Calculated properties

AlK2HF4 (P4/mmm)
functional: r2SCAN
distance between the nearest aluminum and hydrogen atoms: 1.75 Å
distance between the nearest aluminum and fluorine atoms: 1.79 Å
distance between the nearest potassium and fluorine atoms: 2.76 Å

Na3SrB2O6 (P-3m1)
functional: r2SCAN
mean O spin magnetic moment including the spin polarization it induces: 0.17 Bohr magnetons

strontium vanadium sulfide (Sr2VS4) (P2_1/m)
functional: r2SCAN+rVV10
second-order elastic constant C11: 71.7 GPa
second-order elastic constant C12: 20.6 GPa
second-order elastic constant C13: 34.7 GPa
second-order elastic constant C22: 49.6 GPa
second-order elastic constant C23: 24.8 GPa
second-order elastic constant C33: 84.5 GPa

bismuth copper fluoride (BiCu2F8) (I422)
functional: r2SCAN
net magnetization: 0.077 T
spin polarisation at the Fermi level: 100 %

La4Ru2Au (Cc), 99Ru Mössbauer spectrum
functional: r2SCAN
mean IS (vs. metallic Ru): 0.07 mm/s

CuThAsO (P4/nmm)
functional: r2SCAN
bulk elastic modulus: 134 GPa

tungsten iron boride (W2FeB2) (P4/mbm)
functional: r2SCAN
maximum spin moment within an atomic sphere: 2.39 Bohr magnetons
energy difference E_non-AM − EAM between the most stable non-altermagnetic and altermagnetic orders: -20 meV per magnetic atom

rubidium promethium protactinium sulfide (Rb3Pm3PaS8) (R-3m)
functional: r2SCAN+rVV10
⟨V_Bader⟩(Rb): 28.4 Å³
⟨V_Bader⟩(Pm): 18.7 Å³
⟨V_Bader⟩(Pa): 20.2 Å³
⟨V_Bader⟩(S): 34.5 Å³

CuS2O6F2 (P-1)
functional: r2SCAN+U+rVV10
S quadrupolar coupling magnitude: 13.1 MHz
max. NQR freq. (S): 6.66 MHz
Vzz(F): 24.6 ×10²¹ V/m²
ηQ(F): 0.01

thulium protactinium selenide (TmPaSe4) (C2/m)
functional: r2SCAN+rVV10
valence-band density-of-states effective mass: 0.84 m0
NV (300 K): 1.9e+19 per cm³
energy spacing of the two uppermost valence bands: 0.70 eV

C9H3N3 (P2_1)
functional: r2SCAN+SOC
magnitude of the valence-band spin splitting: 0.00 meV
energy separation of the spin-split conduction bands: 0.00 meV

zirconium bismuth telluride (Zr3BiTe) (P2_1/m)
functional: r2SCAN+rVV10
ρλ along the worst axis: 30.3 ×10⁻¹⁶ Ω m²

CaAu3Ge (I4mm)
functional: r2SCAN
ε″ (interband, 0.5 eV): 32
ε″ (interband, 0.75 eV): 17
ε″ (interband, 1 eV): 18
ε″ (interband, 1.25 eV): 23
ε″ (interband, 1.5 eV): 22
ε″ (interband, 2 eV): 16

calcium bismuth gold selenide (CaBiAuSe3) (P2_1/m)
functional: r2SCAN+rVV10
second-order elastic constant C46: -4.4 GPa

lithium osmium hydride (Li3OsH7) (Cm)
functional: r2SCAN
mean atomic volume: 7.8 A^3/atom

V3Ru5 (Pbam)
functional: r2SCAN
ε″ (interband, 3 eV): 39
ε″ (interband, 5 eV): 10